Calculated properties

Cu2MgF6 (Pnnm) by r2SCAN+U => average net Bader charge per Cu atom 1.45 e, average net Bader charge per Mg atom 1.79 e, average net Bader charge per F atom -0.78 e
Cu5Ni6Ta (P2/m) by r2SCAN meta-GGA => average net Bader charge per Ta atom 1.29 e, average net Bader charge per Ni atom -0.20 e, average net Bader charge per Cu atom -0.02 e
PaCe2O6 (Immm) by r2SCAN meta-GGA => average net Bader charge per Ce atom 2.31 e, average net Bader charge per Pa atom 2.97 e, average net Bader charge per O atom -1.27 e
Na4Al3Ge3O12I (P-43n) by r2SCAN meta-GGA => average net Bader charge per Na atom 0.89 e, average net Bader charge per Al atom 2.58 e, average net Bader charge per Ge atom 2.52 e, average net Bader charge per O atom -1.50 e, average net Bader charge per I atom -0.83 e
MoSe6ICl6 (P-1) by r2SCAN+U+rVV10 => average net Bader charge per Mo atom 2.14 e, average net Bader charge per Se atom 0.13 e, average net Bader charge per I atom 0.16 e, average net Bader charge per Cl atom -0.51 e
La2MgIn2 (C2/m) by r2SCAN meta-GGA => average net Bader charge per La atom 1.25 e, average net Bader charge per Mg atom 1.24 e, average net Bader charge per In atom -1.87 e
Ba3PbB3O9 (R-3) by r2SCAN meta-GGA => average net Bader charge per Ba atom 1.63 e, average net Bader charge per Pb atom 1.79 e, average net Bader charge per B atom 2.39 e, average net Bader charge per O atom -1.54 e
Rb2Be3Se4 (Ibam) by r2SCAN meta-GGA => average net Bader charge per Rb atom 0.81 e, average net Bader charge per Be atom 1.64 e, average net Bader charge per Se atom -1.63 e